DFT results

Crystal & System & Functional & Scissile Ta–F bond distance [angstrom] & Mayer bond order of the reaction's scissile Ta–F bond & Scissile B–H bond distance [angstrom] & Mayer bond order of the reaction's scissile B–H bond & Ta-H internuclear distance for the bond formed in going from reactants to products [angstrom] & Mayer bond order for the tantalum–hydrogen bond established in the course of the reaction \\
\hline
association complex formed by TaH₂F₃ and BH₃ in the gas phase before they exchange ligands to yield TaH₃F₂ and BH₂F & singlet & ωB97X-D3(BJ) & 1.87 & 1.06 & 1.26 & 0.64 & 2.06 & 0.32 \\